the RPA on formation and cohesion (on r2SCAN's orbitals) gives WGeAs in C2/m, #12 a formation energy by the RPA of -0.05 eV per atom and a cohesive energy by the RPA of 5.09 eV per atom.
the RPA on formation and cohesion (on r2SCAN's orbitals) predicts that GaHf4C2 in Cmcm, #63 has a formation energy by the RPA of -0.78 eV per atom and a cohesive energy by the RPA of 6.83 eV per atom.